crystal & symmetry & theory & remark & ΔH$_{mix}$ relative to Si$_3$N$_4$ (Fd$\bar{3}$m) and Ge$_3$N$_4$ (Fd$\bar{3}$m) [meV atom⁻¹] \\
\hline
SiGe$_5$N$_8$ & R$\bar{3}$m & TPSS & doubtful: it includes the strain energy of another functional's geometry & 7.001 \\
Si$_5$GeN$_8$ & R$\bar{3}$m & DFT-PBEsol & - & 36.70 \\
SiGe$_2$N$_4$ & Imma & MS2 & doubtful: it includes the strain energy of another functional's geometry & -3.389 \\